Computed values

r2SCAN+rVV10 predicts that a Zr atom (in C7H11NZr; bonded to N and 5 C, and to 4 O of the surface) of the adsorbed product of the step O-H* + O-Zr(C5H5)(NMe2)2* → (O)2Zr(C5H5)(NMe2)* + HNMe2 (earlier: ZrCp(NMe2)3 binds at O-H and loses NMe2 as HNMe2) on hydroxylated m-HfO₂(1̄11) with terminal and bridging OH coverages of 2.3 and 2.3 nm⁻² (adsorbed at a surface density of 0.76 × 10¹⁴ per cm²) (remark: the product may have lower forms) has a bond length d(Zr-N) of 2.29 Å, a minimum bond distance r_min(Zr–C) of 2.52 Å, a d_max(Zr–C) of 2.57 Å, a shortest Zr(adsorbate)–O(surface) bond length of 1.93 Å, a d_max(Zr–O) to the surface of 2.61 Å and a height h above the top non-H atom of the adsorbate-free slab of 0.5 Å.